Simulation summary

We ran r2SCAN+rVV10 on adsorbed CF3COOH on Si(111):H with every surface Si site bearing one H (associative (non-dissociative) adsorption at 0.87 nm⁻²) (remark: at best metastable, as a reacted form is lower in r2SCAN+rVV10) and found that its shortest intermolecular-type (nonbonded) H···H distance, adsorbed species to surface is 1.79 Å, its maximum change in C–F bond length upon adsorption is -0.012 Å, its maximum change in O–H bond length upon adsorption is 0.007 Å and its maximum change in C–O bond length upon adsorption is -0.004 Å.